Computed values

HSE06, with faces that a learned potential relaxed and DFT didn't gives hexagonal zinc metatitanate a formation energy of a 5 nm nanoparticle from MLIP-relaxed slabs (no DFT relaxation) of -2.431 eV/atom.